At the HSE06-D3(BJ)//r²SCAN+rVV10 with a CCSD(T) cluster correction level, the etch step (*O)3SiF + HF(g) + NH3(g) → (*O)2SiF2 + *OH + NH3(g) (HF breaking the Si-O back bond, with NH3 as the proton's relay) on amorphous SiO2 with 1.4 free OH per nm² (at the Si that starts bonded to F at 1.58, O at 1.63, O at 1.63 and O at 1.65 Å, whose 1.65 Å bond breaks, 1.45 nm² cell) (remark: r2SCAN+rVV10 missed its lab check on barriers; a barrierless path may exist; a higher saddle may lie on the way; one patch of a glass that a learned potential made; one site of one small amorphous model; the saddle covers only a later part of the step; the saddle covers only part of the step; the surface is metastable, as it has a lower form) shows a reverse barrier (from the adsorbed products) of 1.39 eV.

At the rev-vdW-DF2//r²SCAN+rVV10 level, the reaction SiH2CH3* + H* → SiH2* + CH4(g) (elimination from an adsorbed fragment; the group's CH3 leaves with the other site's H) at neighbouring atoms of two dimers in one row (Ge-SiH2CH3 and Ge-H) on otherwise H-covered Ge(001)-2×1 (2.56 nm² cell) (remark: not checked against measurements; a lower path may exist; a spin crossing wasn't calculated; a state with two lone dangling bonds may have a lower, spin-polarized form; other bonds change too; the path's product lies well above the lowest) shows a reverse barrier (from the adsorbed products) of 1.31 eV.